a-InGaZnO (In:Ga:Zn = 3:1:2), O atom (bonded to 3 In and 1 Zn at 1.98 to 2.23 Å), defect-free, melt-quenched sample 3 by LAK on r2SCAN geometries (remark: such values missed their lab check; a learned potential made the glass) → ¹⁷O quadrupole coupling C_Q (eQV_zz/h) -1.96 MHz
gaseous InMe2(OtBu), name: (tert-butoxo)dimethylindium by r2SCAN-D4//ωB97X-D3(BJ) (remark: not checked against measurements) → adiabatic ionization energy 7.80 eV, adiabatic EA 0.64 eV, anion vertical detachment energy 1.39 eV
Ga on Al's site near the interface of amorphous Al2O3 on amorphous InGaZnO4, 5.1 Å into the amorphous Al2O3 from interface 1, at a site bonded to 5 O by HISS (remark: one site in one model; shallow levels aren't counted) → charge state stable throughout the band gap of amorphous InGaZnO4 0.00 e
transition state (TS) for gas-phase formation of W(OB(OSiH3)2)Cl4 and HCl from WCl5 and B(OH)(OSiH3)2, doublet path; second reactant: a molecular model of boron's hydroxyl; surface modeled: silica by ωB97X-D3(BJ) → distance between the W and Cl atoms of the bond being broken 2.60 Å, MBO of the breaking W–Cl bond 0.52, distance between the H and O atoms of the bond being broken 1.33 Å, MBO of the breaking H–O bond 0.27, r_W–O (forming bond) 1.99 Å, Mayer bond order between the bond-forming W and O atoms 0.73
the reaction Rh(acac)(cod)* + O* → Rh(cod)* + CH3C(O)2CHC(CH3)O* on Rh(111), acac: acetylacetonate, cod: 1,5-cyclooctadiene by harmonic transition-state theory on rev-vdW-DF2 (remark: this method missed its lab check on barriers; the saddle is only one stage's, and another may be higher; DFT didn't follow the whole path) → common logarithm of the rate constant of the forward reaction in s⁻¹ per site, at 200 °C and unit coverages -0.6, common logarithm of the rate constant of the forward reaction in s⁻¹ per site, at 300 °C and unit coverages 1.8, common logarithm of the rate constant of the forward reaction in s⁻¹ per site, at 400 °C and unit coverages 3.5, log10 of the reverse rate coefficient in s⁻¹ per surface site at 300 °C, for unit coverages of the reacting species 8.3
SiH3SiH2* on Si-terminated t-MoSi2(112) by rev-vdW-DF2 (remark: this method missed its lab check) → formation energy with SiH4(g) and H2(g) as reference states -0.91 eV
lone copper (Cu) atom on free-standing monolayer h-BN with a six-atom vacancy (one ring) singly H-terminated at each of 6 rim atoms by HSE06+rVV10 on r2SCAN+rVV10 geometries (remark: the same calculation in r2SCAN+rVV10 missed its lab check) → Eb at the lowest-energy site, relative to the free atom (positive = bound) 0.30 eV, transition-state energy relative to the isolated atom, for passage through the sheet 0.39 eV, ΔE at the most stable site, relative to an adatom on the defect-free sheet -0.05 eV, transition-state energy for passing through the sheet, relative to an adatom on the pristine sheet 0.64 eV
SiH3(NMe2) adsorbed on hydroxylated hexagonal La2O3(0001), with 10.0 OH per nm², intact molecule, surface coverage 0.83 nm^-2 by RPBE-D3//r2SCAN+rVV10 (remark: not checked against measurements; one of several forms of this termination; the surface is metastable, as it has a lower form) → adsorption energy (negative if bound) -0.74 eV
wurtzite AlN, Ta in an interstitial position (Ta_i), in the energetically most favorable arrangement on its migration route by r2SCAN meta-GGA (remark: not checked against measurements) → relaxation volume for q = +2, EF at the VBM 21.0 Å3, charge-state +2 relaxation volume, Fermi level pinned to the conduction band edge 34.5 Å3
dissociative electron ionisation of an isolated SiBr molecule (products: Si, Br⁺, 2 e⁻) by PBE0-D3(BJ)//ωB97X-D3(BJ) (remark: not checked against measurements) → reaction threshold energy from thermochemistry at 0 K 15.55 eV
the gas-phase reaction HfCp(NMe2)3 + HF → HfF(NMe2)3 + CpH by transition-state theory on ωB97M(2)//PBE0-D3(BJ) (remark: not checked against measurements; the barrier from the reactants' complex may be much higher) → decadic logarithm of the rate per molecule (s⁻¹) at T = 200 °C with 100 Pa of the co-reactant -2.6, decadic logarithm of the rate per molecule (s⁻¹) at T = 300 °C with 100 Pa of the co-reactant -1.8, decadic logarithm of the rate per molecule (s⁻¹) at T = 400 °C with 100 Pa of the co-reactant -1.2
zinc blende Al0.83Sc0.17N with Lu on 16.7% of the cation sites, stress-free, one quasi-random Al32Sc8Lu8N48 cell by r2SCAN+rVV10 → average effective coordination number of Al 4.0, mean interatomic distance from Al to its bonded neighbors 1.917 Å, average effective coordination number of Sc 4.0, mean interatomic distance from Sc to its bonded neighbors 2.074 Å, average effective coordination number of Lu 4.0, mean interatomic distance from Lu to its bonded neighbors 2.150 Å
ZnSe (space group F-43m), 90° Shockley partial dislocation, b = 1/6⟨112⟩, line direction ⟨110⟩, slip plane (111), lowest-energy core found, periodic dislocation dipole, core separation 19 Å by dielectric-dependent r2SCAN hybrid on r2SCAN geometries (remark: the same calculation in HSE06 missed its lab check) → topmost filled level over both cores, measured from the top of the bulk valence band, at a bulk gap of 2.83 eV 1.49 eV, E_LUMO − E_VBM(bulk), lowest over both cores (bulk Eg = 2.83 eV) 2.46 eV
Ni2Si (space group Pnma), (110) surface plane, outer planes as cut: Si/Ni/Ni/Ni at depths of 0.0/0.1/0.5/0.8 Å, axes: 5.0 × 3.7 × 7.0 Å by optB88-vdW//rev-vdW-DF2 (remark: not checked against measurements) → specific surface energy 2.04 J/m2
polar orthorhombic (Pca21) ZrO2 with Ti on 18.8% of the cation sites, zero stress, single Zr26Ti6O64 SQS, lowest-energy unconstrained switching path found, 32 f.u. reversed by HSE06 on r2SCAN+rVV10 geometries (remark: the saddle is unconfirmed) → calculated band gap Eg (at the transition state) 4.66 eV
clean RuAl(110), surface Ru atom (bonded to 6 Al and 4 Ru, and to N of the adsorbate; 0.1 Å above the adsorbate-free surface's top heavy atom) beside reacted NO (split into N (on Al and Ru) and O (on Al and Ru)), surface coverage 1.00 nm⁻² by r2SCAN+rVV10 (remark: other products may be lower) → shortest Ru-Al bond distance 2.59 Å, max. Ru-Al bond distance 2.69 Å, minimum Ru–Ru bond length 2.89 Å, Ru-Ru bond length (max) 2.99 Å, r(Ru_surf–N_ads) 1.83 Å
Hf on Se's site in free-standing monolayer 1T-HfSe2 by HSE06 hybrid DFT (remark: such values missed their lab check) → (2+/+) CTL above the VBM 0.66 eV, (2+/+) CTL below the CBM 0.71 eV, vacuum-referenced (+2/+1) charge transition level -5.48 eV, (-/2-) CTL above the VBM 1.75 eV, (-/2-) CTL below the CBM -0.38 eV, vacuum-referenced (-1/-2) charge transition level -4.39 eV
clean Mo(110), reaction [C4H9S]* + MoCp2H2 → H* + [C4H9S]MoH(C5H5)2* (MoCp2H2 = bis(cyclopentadienyl)dihydridomolybdenum) at a full inhibitor layer of butanethiol (bound by BuSH → C4H9S* + ½ H2; 5.9 per nm²), less one molecule per cell,, A = 1.54 nm² per cell by r2SCAN+rVV10 (remark: not checked against measurements; the top may be a constrained point on the way into the layer) → ETS − E(separated reactants) 0.53 eV
ZrSiO4 (space group I41/amd), Mg migration by the interstitial mechanism, path: the lowest for long-range travel along one line, charge +2 by r2SCAN meta-GGA (remark: not checked against measurements) → lowest principal component of the activation elastic dipole tensor, transition state minus the orientation average of the ground state (positive if the crystal expands) -0.6 eV, intermediate principal value of the saddle-point elastic dipole tensor relative to the orientation-averaged ground state (positive = expansive) 2.2 eV, maximum eigenvalue of the elastic dipole difference P_saddle − ⟨Pgs⟩, with ⟨ ⟩ the average over orientations (positive = expansive) 3.5 eV
gas-phase reaction B(NiPr2)3 → BH(NiPr2)2 + iPrN=CMe2 by r2SCAN-D4//PBE0-D3(BJ) (remark: not checked against measurements) → heat of reaction at 298 K (ΔH, negative if exothermic) 78.7 kJ mol⁻¹
α-quartz SiO2 (space group P3221), interstitial Au, charge +2, spin 1/2, about C2 symmetry, nucleus: Au with 2 O at 2.04 Å, part of the defect and with the most spin by HSE06 hybrid DFT (remark: transition-metal guests' couplings missed their lab check; the orbital term is left out, and may be large) → principal component of the ¹⁹⁷Au HFC tensor with the smallest absolute value 332 MHz, ¹⁹⁷Au principal hyperfine coupling constant of intermediate magnitude 355 MHz, largest-magnitude principal value of the ¹⁹⁷Au hyperfine tensor 416 MHz, core-polarization part of the isotropic ¹⁹⁷Au hyperfine coupling -87.1 MHz
sublimation Al2(C6H9F3NO)2(Me)4(s) → Al2(C6H9F3NO)2(Me)4(g) (C6H9F3NO has SMILES CC(C)(C)N=C([O-])C(F)(F)F), molecular crystal in P21/c with Z = 2 in the primitive cell, ordered approximant of a disordered structure by r2SCAN-D4//rev-vdW-DF2 (remark: the same calculation in rev-vdW-DF2 missed its lab check on differences between like compounds) → electronic sublimation energy (no vibrational corrections) 111.1 kJ mol⁻¹, heat of sublimation at 298 K (approximated as static energy − 2RT) 106.1 kJ mol⁻¹, D4 term of the sublimation energy excluding zero-point and thermal effects 77.4 kJ mol⁻¹
4H-SiC (space group P6_3mc), complex formed by a B dopant on a C site and a F dopant on a C site (B_C–F_C), 4H polytype, charge +1, spin 1/2, on the quasi-cubic site of C and the quasi-cubic site of C, about C1 symmetry, nucleus: F with 2 Si at 1.84 to 1.86 Å, part of the defect, 2.54 Å from the atom with the most spin by PBEsol on HSE06 geometries (remark: this charge is never the stable one; in a test radical the isotropic part was over 25% off the all-electron value) → ¹⁹F isotropic hfc constant 1499 MHz, ¹⁹F dipolar hyperfine coupling T (A∥ = A_iso + 2T) 49.0 MHz
AlCl3 adsorbate on OH/NH-terminated β-Si3N4(0001) (6.0 OH nm⁻², 6.0 NH nm⁻²), intact molecule, surface coverage 0.67 nm^-2 by r2SCAN+rVV10 (remark: the surface is metastable, as it has a lower form; a bond of the surface opens) → Bader net charge on the adsorbed molecule or its fragments 0.02 e, vacuum level shift ΔE_vac due to adsorption 0.46 eV